MgO (space group Fm-3m), F on O's site next to a vacancy of Mg, charge +1, spin 1, about Cs symmetry, nucleus: Mg with 6 O at 2.00 to 2.24 Å, 4.8 Å from the atom with the most spin by DFT-HSE06 (remark: HSE06, which gave the structure, may spread the hole too far; the isotropic part lacks core polarization) -> smallest-magnitude principal value of the ²⁵Mg hyperfine tensor 2.11 MHz, intermediate-magnitude principal value of the ²⁵Mg hyperfine tensor 3.23 MHz, magnesium-25 hyperfine interaction along the principal axis of strongest coupling 3.24 MHz
alpha-quartz SiO2 (space group P3_221), pair made of Si-site Mg and O-site S, charge +1, spin 1/2, about C1 symmetry, nucleus: Mg with 4 O at 1.84 to 2.16 Å, part of the defect, 3.45 Å from the atom with the most spin by DFT-HSE06 (remark: this charge is never the stable one; the isotropic part lacks core polarization) -> smallest-magnitude principal value of the ²⁵Mg hyperfine tensor 0.43 MHz, intermediate-magnitude principal value of the ²⁵Mg hyperfine tensor 0.72 MHz, magnesium-25 hyperfine interaction along the principal axis of strongest coupling 0.84 MHz
AlN, pair made of Al-site Ca and Al-site Mg, charge +1, spin 3/2, about Cs symmetry, nucleus: Mg with 4 N at 1.98 to 2.11 Å, part of the defect, 2.11 Å from the atom with the most spin by DFT-HSE06 (remark: a state with opposed spins is lower; the ground state is unsure; the isotropic part lacks core polarization) -> smallest-magnitude principal value of the ²⁵Mg hyperfine tensor 1.02 MHz, intermediate-magnitude principal value of the ²⁵Mg hyperfine tensor 1.88 MHz, magnesium-25 hyperfine interaction along the principal axis of strongest coupling 1.93 MHz